IrPdNi₂Si₂ (P4mm), neutral Pd on the Ni site (Pd_Ni), 24-atom cell, from the pure elements by PET-OMat-S (machine-learned potential) -> formation energy 0.47 eV